| Crystal | Symmetry | Theory | Hole mobility from full matrix elements [cm²/(V s)] |
|---|---|---|---|
| Al3 Cu1 P2 Se2 | P-4m2, No. 115 | full matrix elements in PBEsol, on HSE06's bands | 53 |
| sulvanite-type Cu3NbS4 | - | full matrix elements in PBEsol, on HSE06's bands | 150 |
| pyrite-type CdS2 | Pa-3 | full matrix elements in PBEsol, on HSE06's bands | 38 |
| wurtsalt ZnZrN2 | P3m1 | full matrix elements in PBEsol, on HSE06's bands | 110 |
| CdSiP2 chalcopyrite | - | full matrix elements in PBEsol, on HSE06's bands | 300 |
| Cd2 S3 Zn1 | Imm2, No. 44 | full matrix elements in PBEsol, on HSE06's bands | 34 |
| chalcopyrite MgGeP2 | - | full matrix elements in PBEsol, on HSE06's bands | 310 |
| Cd1 Mg2 Te3 | Cc, No. 9 | full matrix elements in PBEsol, on HSE06's bands | 43 |
| Al2 S3 | R-3c, No. 167 | full matrix elements in PBEsol, on HSE06's bands | 41 |
| MgAl2SiN4 | I-42m | full matrix elements in PBEsol, on HSE06's bands | 11 |
| Si2S3 | Pnma | full matrix elements in PBEsol, on HSE06's bands | 59 |